{"formula": "GaAl7N8", "sg": "Cm", "case": "Sr replacing Ga (Sr_Ga), atomically ordered alloy", "xc": "DD-RSH-CAM", "distance from the Sr atom to its nearest neighbour, N (charge +2) [Å]": 2.26, "displacement of the Sr atom from the lattice site (charge +2) [Å]": 0.14, "distance from the Sr atom to its nearest neighbour, N (charge +1) [Å]": 2.28, "displacement of the Sr atom from the lattice site (charge +1) [Å]": 0.16, "distance from the Sr atom to its nearest neighbour, N (charge 0) [Å]": 2.27, "displacement of the Sr atom from the lattice site (charge 0) [Å]": 0.16}